DFT results

Ag3GeMg2 (No. 194) / r2SCAN / Re(ε) at 633 nm: -13 / imaginary part of the dielectric function at 633 nm: 27